Simulation summary

Compound  System  Method  Remark  Co–H distance in the transition state, breaking bond [Å]  Magnitude of the imaginary frequency at the transition state in the rigid-slab approximation [cm-1]  Bader charge on the adsorbate in the transition state (net) [e]  Zero-point vibrational energy correction to the forward reaction barrier [eV]
the reaction CoH(PF3)4* → Co(PF3)4* + H* on Co/Si-terminated CoSi(100) precovered with 3.8 I per nm²  1.56 nm² cell  rev-vdW-DF2  the search may have missed a lower arrangement of the layer  2.17  384  -0.70  -0.13